First-principles data

According to GGA-PBE, zinc-blende BP (space group F-43m) has an electron effective mass of 0.31 electron masses. In the lab, it shows an electron mass of 0.67 m_e (zincblende, 300 K).
At the GGA-PBEsol level, rhombohedral ordered In0.5Al0.5N (space group R3m) shows an electron effective mass of 0.13 electron masses.
At the GLLB-SC level, c-BN (+1% equibiaxial strain in (111)) shows an electron effective mass of 0.39 electron masses.
According to r2SCAN+D4, cubic MgO (space group Fm-3m) (at a pressure of 3 GPa) has an electron effective mass of 0.37 electron masses.